Calculated properties

- F-for-H exchanged 4H-SiC(0001̄) (12.2 per nm²) starting from one H on every top C, lateral cell area of 0.98 nm²: rev-vdW-DF2//r²SCAN+rVV10 (remark: a rebuilt layer, which a real surface needn't reach; on the hexagonally stacked one of this polytype's two terraces; r2SCAN+rVV10 missed its lab check on level shifts) surface-modification-induced change in vacuum level relative to the electrostatic potential at the slab center 4.19 eV
- initially bare Si(111), with adatoms and rest atoms (2×2), after adsorbing 5.9 HCl per nm², 1.53 nm² cell: r²SCAN+rVV10 (remark: a rebuilt layer, which a real surface needn't reach; this method missed its lab check on level shifts) surface-modification-induced change in vacuum level relative to the electrostatic potential at the slab center 0.34 eV
- initially bare rutile GeO₂(110) surface at HF coverage of 8.4 nm⁻², lateral cell area of 1.07 nm²: rev-vdW-DF2//r²SCAN+rVV10 (remark: sensitive to the slab's thickness) surface-modification-induced change in vacuum level relative to the electrostatic potential at the slab center -0.01 eV
- fluorinated anatase-phase TiO₂(001) with 4.7 nm⁻² of terminal F, after replacing 0.8 nm⁻² O by 2 F each, lateral cell area of 1.28 nm²: rev-vdW-DF2//r²SCAN+rVV10 (remark: a rebuilt layer, which a real surface needn't reach) surface-modification-induced change in vacuum level relative to the electrostatic potential at the slab center 0.07 eV
- reconstructed clean β-Si₃N₄(0001) surface after adsorption of 9.3 Cl/nm², lateral cell area of 1.50 nm²: RPBE//r²SCAN+rVV10 (remark: a rebuilt layer, which a real surface needn't reach) surface-modification-induced change in vacuum level relative to the electrostatic potential at the slab center 0.47 eV
- hydroxylated MgO(111) surface (13.1 bridging OH per nm²) after adsorption of 4.4 HCl per nm², lateral cell area of 0.92 nm²: rev-vdW-DF2//r²SCAN+rVV10 (remark: a rebuilt layer, which a real surface needn't reach) surface-modification-induced change in vacuum level relative to the electrostatic potential at the slab center 3.28 eV
- hydroxylated bixbyite Y2O3(111), with 3.1 bridging OH per nm², after adsorbing 1.0 HF per nm², 1.94 nm² cell: RPBE//r²SCAN+rVV10 (remark: a rebuilt layer, which a real surface needn't reach) surface-modification-induced change in vacuum level relative to the electrostatic potential at the slab center -0.10 eV
- Ge(100)-(2×1):H (one H on each dimer atom) with 6.3 H per nm² replaced by Br, lateral cell area of 1.28 nm²: RPBE//r²SCAN+rVV10 (remark: r2SCAN+rVV10 missed its lab check on level shifts) surface-modification-induced change in vacuum level relative to the electrostatic potential at the slab center 1.13 eV
- initially clean α-MoO₃(010) surface after adsorption of 7.0 HF molecules per nm², lateral cell area of 1.29 nm²: HSE06//r²SCAN+rVV10 (remark: a rebuilt layer, which a real surface needn't reach; the slab may be too thin) surface-modification-induced change in vacuum level relative to the electrostatic potential at the slab center -0.51 eV
- HF-exposed fluorinated α-Al₂O₃(0001) (starting surface 15.3 bridging F/nm², HF uptake 4.4 per nm²), lateral cell area of 1.37 nm²: RPBE//r²SCAN+rVV10 (remark: a rebuilt layer, which a real surface needn't reach) surface-modification-induced change in vacuum level relative to the electrostatic potential at the slab center 0.21 eV
- reconstructed (101) surface of α-cristobalite SiO₂ with NH₂, in which 0.6 NH₂ per nm² have been replaced by F, lateral cell area of 1.63 nm²: HSE06//r²SCAN+rVV10 (remark: the surface is metastable, as it has a lower form) surface-modification-induced change in vacuum level relative to the electrostatic potential at the slab center 0.26 eV
- initially bare diamond(100), with symmetric dimers (2×1), after adsorbing 19.8 Cl per nm², 1.01 nm² cell: HSE06//r²SCAN+rVV10 (remark: a rebuilt layer, which a real surface needn't reach; r2SCAN+rVV10 missed its lab check on level shifts; r2SCAN+rVV10's magnetism here may be an artefact) surface-modification-induced change in vacuum level relative to the electrostatic potential at the slab center 0.27 eV